We ran r²SCAN+D3(BJ) on LiMgPt3Si [R3m, rhombohedral] and found that its calculated energy gap is 0.00 eV.

When Pb3HgTe4 [R-3m] is calculated with GW (G0W0 from r²SCAN), the calculated energy gap is 0.45 eV.

When Ti5NbNi6 [Immm, orthorhombic] is calculated with HSE06, the calculated energy gap is 0.00 eV.

When Cu2Ge2SSe3 [Cmmm, orthorhombic] is calculated with r²SCAN-L, the calculated energy gap is 0.00 eV.